First-principles data

rev-vdW-DF2//r2SCAN+rVV10 predicts that the ligand transfer F* + AlCl(CH3)2 → CH3* + AlFCl(CH3), which hands CH3 to a top Al atom (originally bonded to 5 F) on glassy AlF$_3$ (1.39 nm² supercell) (remark: r2SCAN+rVV10 missed its lab check on barriers; a higher saddle may lie on the way; one site of one small amorphous model; the barrier may be largely the molecule's release from another site) has an energy barrier from the adsorbed state of 1.25 eV, an E$_{TS}$ − E$_{separated}$ reactants of -0.59 eV, a reverse barrier from the adsorbed products of 1.06 eV and a highest overall barrier between any state and a later state, with the desorption step counted of 1.72 eV.
r2SCAN+rVV10 predicts that the reaction MoOCl4 → MoOCl3* + Cl* on amorphous Al2O3 with 7.2 F per nm² (1.11 nm² cell) (remark: this method missed its lab check on barriers; includes a rearrangement of the surface; one patch of a glass that a learned potential made; the slab has a lower form) has a reaction barrier from the adsorbed state of 0.48 eV.
ωB97M-V//r2SCAN+rVV10 gives the reaction H* + H* → H2(g) (recombinative desorption; both atoms leave one Si atom) with both atoms from the first of two neighbouring top atoms that aren't dimerised (SiH-H and SiH-H) on hydrogen-terminated Si(001)-2×1 surface, in-plane strain +3.0% (positive = tensile) (2.51 nm² supercell) (remark: r2SCAN+rVV10 missed its lab check on barriers; the saddle may be that of another motion) an E$_a$ of 2.03 eV and a reverse barrier from the adsorbed products of -0.01 eV.
HSE06-D3(BJ)//r2SCAN+rVV10 gives the reaction Si-H* + PCl3 → Si-Cl* + PHCl2 on Si0.5Ge0.5(100)-(2×1), with one H on each dimer atom (1.22 nm² cell) (remark: r2SCAN+rVV10 missed its lab check on barriers; one random arrangement of the alloy; the saddle covers only part of the step) a reaction barrier from the adsorbed state of 1.38 eV and an energy of the transition state with respect to the separated reactants of 0.89 eV.